First-principles data

According to r²SCAN, tetragonal La2Rh5ZnB2 (P4/mbm) has a Vzz at the La nucleus of 30.2 ×10²¹ V/m², a La quadrupolar asymmetry parameter ηQ of 0.31, a magnitude of e²qQ/h at the La site of 150 MHz, a highest La NQR frequency of 31.9 MHz, a Vzz at the Zn nucleus of 2.20 ×10²¹ V/m² and a Zn quadrupolar asymmetry parameter ηQ of 0.00. According to r²SCAN, tetragonal Sr2AuZn3Ge4 (P-4m2) has a Vzz at the Sr nucleus of 0.98 ×10²¹ V/m², a Sr quadrupolar asymmetry parameter ηQ of 0.78, a magnitude of e²qQ/h at the Sr site of 7.21 MHz and a highest Sr NQR frequency of 1.14 MHz. According to r²SCAN, hexagonal Ti4InGaN2 (P-6m2) has a wavelength of the reflectance dip of 740 nm and a reflectance R(λ_dip) of 51 %. At the r²SCAN level, tetragonal MnNi9Sn2 (P4/mmm) shows a μ_0M_s of 0.54 T and a P(EF) of -49 %. At the r²SCAN level, tetragonal MgPdIn4 (I4/mcm) shows an elastic tensor component C11 of 92.9 GPa, an elastic tensor component C12 of 44.9 GPa, an elastic tensor component C13 of 48.9 GPa, an elastic tensor component C33 of 108 GPa, an elastic tensor component C44 of 20.0 GPa and an elastic tensor component C66 of 26.8 GPa. According to r2SCAN+U, monoclinic K2BaV3F12 (C2/m) has a magnetic moment of 0.39 Bohr magnetons per atom. According to r²SCAN, orthorhombic SrLa2Pd4As4 (Pmmm) has a small-sphere absorption in water over the 400–700 nm range of 14 μm²/μm³ and a small-sphere absorption in water over the 700–1350 nm range of 6.2 μm²/μm³. According to r²SCAN, La2Co2Rh3B4 (Fmmm) has a d(log moment)/d(log volume) of 4.16 and a bulk modulus of elasticity of 184 GPa.